Calculated properties

1. antipolar orthorhombic (Pbca) HfO2 doped with 6.25 cat.% La, charge-compensated by oxygen vacancies on 1.56% of the O sites, clamped to the polar phase's (001) plane at +2% biaxial strain, in its own lowest orientation, one quasi-random Hf30La2O63 cell: r2SCAN+rVV10 mean q_B(La) 2.14 e, mean q_B(Hf) 2.73 e, mean q_B(O) -1.37 e
2. P21/c HfO2 co-doped with 12.5% La and 6.25% Si on the cation sublattice, charge-compensated by vacancies on 3.12% of O sites, stress-free, one quasi-random Hf26La4Si2O62 cell: r2SCAN+rVV10 (remark: a more distorted form of the stress-free monoclinic phase is lower) mean q_B(La) 2.15 e, mean q_B(Hf) 2.71 e, mean q_B(Si) 3.30 e, mean q_B(O) -1.38 e
3. tetragonal (P42/nmc) HfO2 with La on 12.5% of the cation sites and compensating vacancies on 3.12% of the O sites, with the dopants filling adjacent cation planes in turn, normal to the polar phase's b axis, stress-free, Hf28La4O62 cell: r2SCAN+rVV10 (remark: the tetragonal cell is distorted, and is tetragonal only on average) mean q_B(La) 2.15 e, mean q_B(Hf) 2.73 e, mean q_B(O) -1.37 e